crystal & space group & theory & V_zz(Au) [×10²¹ V/m²] & quadrupole asymmetry parameter for gold \\
\hline
Ti2VAu & No. 40 & DFT (r2SCAN) & 3.41 & 0.69 \\